Calculations on Al2BeSiN4 (space group I-42m) with r2SCAN with the gap of HSE06, with independent particles yield a n_max at 450 nm of 2.08.
With r2SCAN with the gap of HSE06, with independent particles, we obtain for CaBi2Ta2O9 (calcium bismuth tantalate) (space group Cmc2_1) a n_max at 450 nm of 2.34.
With r2SCAN with the gap of HSE06, with independent particles, we obtain for Ba3ZnNb2O9 (barium zinc niobate) (space group P-3m1) a n_max at 450 nm of 2.24.
Calculations on Sr3MgTa2O9 (strontium magnesium tantalate) (space group P-3m1) with r2SCAN with the gap of HSE06, with independent particles yield a n_max at 450 nm of 2.05.
With r2SCAN with the gap of HSE06, with independent particles, we obtain for Ta4Sr5O15 (space group P-3m1) a n_max at 450 nm of 2.12.
With r2SCAN with the gap of HSE06, with independent particles, we obtain for MoRa3O6 (space group Fm-3m) a n_max at 450 nm of 2.26.